r2SCAN+D3(BJ) gives PNO$_2$F$_6$ [C2/m, #12] (remark: doubtful) a reciprocal of the direction-averaged inverse hole effective mass of 8.589 m₀.